DFT results

According to PBEsol+DMFT at 600 K, paramagnetic, orthorhombic ZnV$_3$O$_7$ (Pnma) has a maximum DMFT instantaneous local moment √⟨m_z²⟩ of 1.60 μ_B, a largest dynamically screened local magnetic moment along a single axis in the paramagnetic phase (DMFT) of 1.01 μ_B and a calculated energy gap of the paramagnetic state from dynamical mean-field theory of 1.0 eV.